Simulation summary

Task: estimate the rev-vdW-DF2 result for one I atom filling a single Si vacancy in the top atomic layer of the Si-terminated (110) facet of Mo<sub>3</sub>Si (remark: this method missed its lab check on pure metals).
Answer: energy to replace one silicon atom with iodine, referred to gaseous HI less half a molecule of H<sub>2</sub> and to solid silicon -0.30 eV and segregation energy E<sub>seg</sub> with respect to the same type of site at a depth of 3.2 Å (negative if this site is favoured) -4.91 eV

Task: estimate the r2SCAN+rVV10 on rescaled rev-vdW-DF2 geometries result for N in place of one Ti atom 2.2 Å below the Ti(0001) surface (N relaxes off the site) (remark: the same calculation in rev-vdW-DF2 missed its lab check on pure metals; magnetic, but relaxed without spin; metastable, as a structure with a displaced host atom lies over 1 eV lower).
Answer: ΔE for host + NH<sub>3</sub>(g) → host with N in place of one Ti + 3/2 H<sub>2</sub>(g) + Ti(s) -0.52 eV and segregation energy E<sub>seg</sub> with respect to the same type of site at a depth of 4.5 Å (negative if this site is favoured) -0.05 eV

Task: estimate the RPBE on rescaled rev-vdW-DF2 geometries result for substitutional Cl at the Si site 2.1 Å below the Ru/Si-terminated CsCl-type RuSi(110) surface (remark: the same calculation in rev-vdW-DF2 missed its lab check on pure metals).
Answer: energy to replace one silicon atom with chlorine, referred to gaseous HCl less half a molecule of H<sub>2</sub> and to solid silicon 5.05 eV and segregation energy E<sub>seg</sub> with respect to the same type of site at a depth of 4.2 Å (negative if this site is favoured) -0.37 eV

Task: estimate the BEEF-vdW on rescaled rev-vdW-DF2 geometries result for F in place of one Al atom 2.2 Å below the Al/Rh-terminated RhAl(110) surface (F relaxes off the site) (remark: the same calculation in rev-vdW-DF2 missed its lab check on pure metals).
Answer: energy to replace one aluminum atom with fluorine, referred to gaseous HF less half a molecule of H<sub>2</sub> and to solid aluminum 4.93 eV and segregation energy E<sub>seg</sub> with respect to the same type of site at a depth of 4.3 Å (negative if this site is favoured) 0.13 eV

Task: estimate the BEEF-vdW on rescaled rev-vdW-DF2 geometries result for a single Ru dopant replacing a host atom 2.2 Å under the Ta(110) surface (remark: the same calculation in rev-vdW-DF2 missed its lab check on pure metals).
Answer: substitution energy of Ru for Ta relative to bulk Ru and bulk Ta -0.83 eV and segregation energy E<sub>seg</sub> with respect to the same type of site at a depth of 4.6 Å (negative if this site is favoured) 0.33 eV

Task: estimate the r2SCAN+rVV10 on rescaled rev-vdW-DF2 geometries result for Ir in place of one Mo atom 1.1 Å below the Si-terminated tetragonal MoSi2(112) surface (remark: the same calculation in rev-vdW-DF2 missed its lab check on pure metals).
Answer: substitution energy of Ir for Mo relative to bulk Ir and bulk Mo -0.14 eV and segregation energy E<sub>seg</sub> with respect to the same type of site at a depth of 5.0 Å (negative if this site is favoured) -0.67 eV

Q: What does rev-vdW-DF2 give for a substitutional tantalum impurity on a host site 2.3 Å below the stepped (321) face of molybdenum (remark: this method missed its lab check on pure metals)?
A: The substitution energy of Ta for Mo relative to bulk Ta and bulk Mo is -0.51 eV and the segregation energy E<sub>seg</sub> with respect to the same type of site at a depth of 4.0 Å (negative if this site is favoured) is -0.02 eV.

Q: What does BEEF-vdW on rescaled rev-vdW-DF2 geometries give for Ga_Si in NiSi(111) (Ni/Si-terminated, site depth 0.3 Å) (shortest axis b, longest axis c) (remark: the same calculation in rev-vdW-DF2 missed its lab check on pure metals)?
A: The ΔE for host + GaH<sub>3</sub>(g) → host with Ga in place of one Si + 3/2 H<sub>2</sub>(g) + Si(s) is -1.60 eV and the segregation energy E<sub>seg</sub> with respect to the same type of site at a depth of 4.9 Å (negative if this site is favoured) is -0.48 eV.

Task: estimate the BEEF-vdW on rescaled rev-vdW-DF2 geometries result for Sb in place of one Cu atom in the top plane of the Cu(100) surface (remark: the same calculation in rev-vdW-DF2 missed its lab check on pure metals).
Answer: ΔE for host + SbH<sub>3</sub>(g) → host with Sb in place of one Cu + 3/2 H<sub>2</sub>(g) + Cu(s) -2.20 eV and segregation energy E<sub>seg</sub> with respect to the same type of site at a depth of 5.4 Å (negative if this site is favoured) -1.34 eV

Q: What does rev-vdW-DF2 give for Nb_Si in CoSi(100) (Co/Si-terminated, site depth 4.4 Å) (remark: this method missed its lab check on pure metals; the clean slab may be magnetic)?
A: The substitution energy of Nb for Si relative to bulk Nb and bulk Si is 1.36 eV.

Q: What does rev-vdW-DF2 give for substitutional Cl at a lattice site 3.4 Å below the ferromagnetic Ni(100) surface (remark: this method missed its lab check on pure metals)?
A: The energy to replace nickel with chlorine, using ferromagnetic solid nickel and gas-phase HCl minus ½ H<sub>2</sub> as reservoirs is 2.81 eV and the segregation energy E<sub>seg</sub> with respect to the same type of site at a depth of 5.2 Å (negative if this site is favoured) is 0.00 eV.

Task: estimate the rev-vdW-DF2 result for Mo in place of one Ti atom 1.0 Å below the Si-terminated C54-TiSi2(111) surface (axes a < b < c) (remark: this method missed its lab check on pure metals; the clean surface is partly reconstructed).
Answer: substitution energy of Mo for Ti relative to bulk Mo and bulk Ti 0.37 eV and segregation energy E<sub>seg</sub> with respect to the same type of site at a depth of 4.7 Å (negative if this site is favoured) -0.02 eV

Task: estimate the r2SCAN+rVV10 on rescaled rev-vdW-DF2 geometries result for Hf in place of one Si atom 1.9 Å below the Si-terminated TaSi2(10-12) surface (remark: the same calculation in rev-vdW-DF2 missed its lab check on pure metals).
Answer: substitution energy of Hf for Si relative to bulk Hf and bulk Si 1.81 eV and segregation energy E<sub>seg</sub> with respect to the same type of site at a depth of 4.2 Å (negative if this site is favoured) 0.20 eV

Q: What does PBEsol on r2SCAN geometries give for Ir on Mo's site in amorphous MoN (mean over sites) (remark: not checked against measurements; a learned potential made the glass)?
A: The substitutional energy with respect to bulk iridium and bulk molybdenum is 2.08 eV.

Task: estimate the BEEF-vdW on rescaled rev-vdW-DF2 geometries result for As_Ru in RuAl(110) (Al/Ru-terminated, site depth 4.2 Å) (remark: the same calculation in rev-vdW-DF2 missed its lab check on pure metals).
Answer: ΔE for host + AsH<sub>3</sub>(g) → host with As in place of one Ru + 3/2 H<sub>2</sub>(g) + Ru(s) 0.66 eV

Q: What does r2SCAN+rVV10 on rescaled rev-vdW-DF2 geometries give for one zinc atom incorporated on the aluminum sublattice of CoAl at 2.1 Å below the Al/Co-terminated (110) face (remark: the same calculation in rev-vdW-DF2 missed its lab check on pure metals; the slab may have a lower magnetic state; run without spin, though it may be magnetic)?
A: The substitution energy of Zn for Al relative to bulk Zn and bulk Al is 1.37 eV and the segregation energy E<sub>seg</sub> with respect to the same type of site at a depth of 4.1 Å (negative if this site is favoured) is 0.09 eV.

Task: estimate the RPBE on rescaled rev-vdW-DF2 geometries result for P_Ti in Ti<sub>5</sub>Si<sub>3</sub>(0001) (Si/Ti-terminated, site depth 5.1 Å) (optimized geometry has P off its nominal site) (remark: the same calculation in rev-vdW-DF2 missed its lab check on pure metals).
Answer: ΔE for host + PH<sub>3</sub>(g) → host with P in place of one Ti + 3/2 H<sub>2</sub>(g) + Ti(s) 1.36 eV

Q: What does rev-vdW-DF2 give for a single Mg dopant replacing a host atom 2.2 Å under the Rh(111) surface (remark: this method missed its lab check on pure metals)?
A: The substitution energy of Mg for Rh relative to bulk Mg and bulk Rh is -0.95 eV and the segregation energy E<sub>seg</sub> with respect to the same type of site at a depth of 4.3 Å (negative if this site is favoured) is -0.39 eV.

Task: estimate the BEEF-vdW on rescaled rev-vdW-DF2 geometries result for one Ag atom filling a single Co vacancy 0.7 Å beneath the Si-terminated (111) facet of CoSi<sub>2</sub> (optimized geometry has Ag off its nominal site) (remark: the same calculation in rev-vdW-DF2 missed its lab check on pure metals; the thin clean slab is slightly more stable with its upper planes slid).
Answer: substitution energy ΔE<sub>sub</sub> (Ag source: solid Ag, Co sink: bulk ferromagnetic Co) 1.61 eV and segregation energy E<sub>seg</sub> with respect to the same type of site at a depth of 3.8 Å (negative if this site is favoured) -1.48 eV

Q: What does rev-vdW-DF2 give for Ag in place of one Si atom 3.5 Å below the Ni-terminated δ-Ni2Si(100) surface (axes b < a < c) (remark: this method missed its lab check on pure metals; the clean slab may be magnetic)?
A: The substitution energy of Ag for Si relative to bulk Ag and bulk Si is 2.74 eV.

Task: estimate the BEEF-vdW on rescaled rev-vdW-DF2 geometries result for S in place of one Al atom 5.3 Å below the Al-terminated Al3Ta(110) surface (remark: the same calculation in rev-vdW-DF2 missed its lab check on pure metals).
Answer: ΔE for host + H<sub>2</sub>S(g) → host with S replacing one Al + H<sub>2</sub>(g) + Al(s) 1.86 eV

Q: What does RPBE on rescaled rev-vdW-DF2 geometries give for the C_Si defect in the first atomic layer of Si-terminated t-WSi<sub>2</sub>(112) (optimized geometry has C off its nominal site) (remark: the same calculation in rev-vdW-DF2 missed its lab check on pure metals)?
A: The energy cost of replacing one silicon atom by carbon, relative to gaseous CH<sub>4</sub> less 2 H<sub>2</sub> and to solid silicon is 3.16 eV and the segregation energy E<sub>seg</sub> with respect to the same type of site at a depth of 4.4 Å (negative if this site is favoured) is -1.68 eV.

Task: estimate the BEEF-vdW on rescaled rev-vdW-DF2 geometries result for a single Ti dopant replacing a host atom 4.4 Å under the Ir(111) surface (remark: the same calculation in rev-vdW-DF2 missed its lab check on pure metals).
Answer: substitution energy of Ti for Ir relative to bulk Ti and bulk Ir -2.61 eV

Q: What does rev-vdW-DF2 give for one F atom filling a single Si vacancy in the top atomic layer of the Si-terminated (011) facet of IrSi (axis convention b < a < c, F relaxes away from the substitutional site) (remark: this method missed its lab check on pure metals; metastable, as a structure with a displaced host atom lies lower)?
A: The energy to replace one silicon atom with fluorine, referred to gaseous HF less half a molecule of H<sub>2</sub> and to solid silicon is 2.45 eV and the segregation energy E<sub>seg</sub> with respect to the same type of site at a depth of 4.5 Å (negative if this site is favoured) is -1.92 eV.